Simulation summary

Formula & Space group & System & Theory & Remark & Result \\
\hline
β-Si₃N₄ & - & platinum interstitial, charge +1, spin 1/2, about Ci symmetry, nucleus: N with 3 Si at 1.77 Å and 1 Pt at 2.40 Å, 2.4 Å from the atom with the most spin, mean of 4 alike & PBEsol on HSE06 geometries & - & a_iso(¹⁴N) 16.7 MHz; b(¹⁴N) in A∥ = a + 2b 4.40 MHz; ¹⁴N quadrupole coupling constant e²qQ/h -0.73 MHz; local spin population from Voronoi analysis 0.085 electrons \\
Si₂N₂O & Cmc2₁, orthorhombic & silicon–oxygen divacancy, charge -1, spin 1/2, about C1 symmetry, nucleus: N with 2 Si at 1.63 Å, 3.05 Å from the atom with the most spin & PBEsol on HSE06 geometries & - & a_iso(¹⁴N) 14.4 MHz; b(¹⁴N) in A∥ = a + 2b 3.56 MHz; local spin population from Voronoi analysis 0.080 electrons \\
wurtzite GaN & P6₃mc, hexagonal & pair made of the hydrogen interstitial and a gallium vacancy, charge 0, spin 1, about Cs symmetry, nucleus: N with 3 Ga at 1.93 to 1.94 Å, with the most spin, mean of 2 alike & r2SCAN on HSE06 geometries & in a test radical the isotropic part was over 25% off the all-electron value & a_iso(¹⁴N) 28.3 MHz; b(¹⁴N) in A∥ = a + 2b 17.8 MHz \\
wurtzite AlN & - & silicon atom occupying a nitrogen lattice site, charge +1, spin 1, about Cs symmetry, nucleus: N with 4 Al at 1.88 to 1.91 Å, 3.25 Å from the atom with the most spin & r2SCAN on HSE06 geometries & in a test radical the isotropic part was over 25% off the all-electron value & a_iso(¹⁴N) 4.27 MHz; b(¹⁴N) in A∥ = a + 2b 1.20 MHz \\